When MgCdHg3ZnTe6 (space group P1) is calculated with LDA, the ΔHf is -0.3 eV atom⁻¹.
When ScInO3 (11-20) (space group R3c) (5.4 Å film) is calculated with r²SCAN, the E_surf is 1.5 J/m2.